First-principles data

formula	case	theory	remark	result
α-cristobalite SiO2(101) with 4.9 single silanols per nm²	reaction O-SiCl3* + NH3 → O-SiCl2(NH2)* + HCl (co-reactant's ligand exchange; following O-H* + SiCl4 → O-SiCl3* + HCl; the grafted Si is bonded to one O of the surface), 1.63 nm² cell	transition-state theory on rev-vdW-DF2//r²SCAN+rVV10	r2SCAN+rVV10 missed its lab check on barriers; the products lie above the transition state	log10 of the rate constant of crossing the barrier in s⁻¹ (from the adsorbed state, 300 °C) 7.6; log10 of the rate constant of crossing the barrier in s⁻¹ (from the adsorbed state, 400 °C) 8.5
otherwise H-saturated Si(001)-2×1 with in-plane strain ε∥ = −1.5%	reaction Cl* + H* → HCl(g) (recombinative desorption) at the two atoms of one dimer (Si-Cl and Si-H), 2.29 nm² surface cell	transition-state theory on ωB97M-V//r²SCAN+rVV10 with a CCSD(T) cluster correction	r2SCAN+rVV10 missed its lab check on barriers; the products lie above the transition state; the saddle may be that of another motion	log10 of the rate constant of crossing the barrier in s⁻¹ (400 °C) -6.4; log10 of the rate constant of crossing the barrier in s⁻¹ (600 °C) -1.5; log10 of the rate constant of crossing the barrier in s⁻¹ (800 °C) 1.5; log10 of the rate constant of crossing the barrier in s⁻¹ (1000 °C) 3.6
otherwise bare Si(111) (2×2) adatom surface	reaction Cl* + H* → HCl(g) (recombinative desorption) at an adatom and the nearest rest atom (Si-Cl and Ge-H), 1.54 nm² surface cell	transition-state theory on r²SCAN+rVV10	this method missed its lab check on barriers; the products lie above the transition state	log10 of the rate constant of crossing the barrier in s⁻¹ (400 °C) -0.6; log10 of the rate constant of crossing the barrier in s⁻¹ (600 °C) 2.7; log10 of the rate constant of crossing the barrier in s⁻¹ (800 °C) 4.7; log10 of the rate constant of crossing the barrier in s⁻¹ (1000 °C) 6.1